A surface Ga atom (bonded to 2 O and 2 F, and to Cl of the adsorbate; 1.2 Å below the adsorbate-free surface's top heavy atom; one of 2 alike) beside reacted SiMe3Cl (split into C3H9Si (on F) and Cl (on Ga)) on fluorinated β-Ga$_{2}$O$_{3}$(010) with 2.9 terminal F and 8.7 μ-F per nm² (coverage 0.73 per nm²) was studied in r2SCAN ΔSCF on r2SCAN+rVV10 geometries (remark: its lab check passed, but had no case like this; the surface is metastable, as it has a lower form; its calibration, in a metal, may not carry over; other products may be lower), where its E$_{B}$(Ga 2p3/2) (adsorbate-free surface E$_{vac}$ = 0, calibrated to one experimental line) equals 1125.49 eV.

Within HSE06 ΔSCF on r2SCAN+rVV10 geometries, a surface Ga atom (bonded to 3 As, and to O of the adsorbate; 0.6 Å below the adsorbate-free surface's top heavy atom) beside intact adsorbed MeOH on clean In$_{0.5}$Ga$_{0.5}$As(110) (coverage 0.69 per nm²) (remark: its lab check passed, but had no case like this; the alloy is an ordered stand-in; its calibration, in a metal, may not carry over) is found to have an E$_{B}$(Ga 2p3/2) (adsorbate-free surface E$_{vac}$ = 0, calibrated to one experimental line) of 1121.96 eV.

A surface Ga atom (bonded to 3 N, and to N of the adsorbate; level with the adsorbate-free surface's top heavy atom) beside intact adsorbed SiMe3(NMe2) on clean GaN(10$\bar{1}$0) (coverage 1.01 per nm²) was studied in r2SCAN ΔSCF on r2SCAN+rVV10 geometries (remark: its lab check passed, but had no case like this; its calibration, in a metal, may not carry over; at best metastable, as a reacted form is lower), where its E$_{B}$(Ga 2p3/2) (adsorbate-free surface E$_{vac}$ = 0, calibrated to one experimental line) equals 1121.83 eV.